Calculated properties

With r²SCAN, we obtain for CaMoB4 [P6/mmm] a r2SCAN electron-phonon resistivity at 300 K in the lowest-resistivity direction of 11.07 uOhm cm, a ratio of the largest to the smallest principal resistivity calculated with r2SCAN of 4.02, a resistivity due to phonon scattering at 77 K, calculated with Ziman's formula of 1.05 uOhm cm, a r2SCAN relative temperature coefficient of the electron-phonon resistivity, d(ln ρ)/dT, at 300 K of 0.496 % per K, a Drude momentum relaxation time at T = 300 K calculated with r²SCAN of 15.5 fs and a r2SCAN plasma frequency of 4.63 eV.